Calculated properties

formula	space group	functional	effective mass of electrons [m0]
monoclinic SrRbAsS4	P21/m	r²SCAN+rVV10	0.91
monoclinic RuNa2O3	C2/c	DFT (r2SCAN)	21.00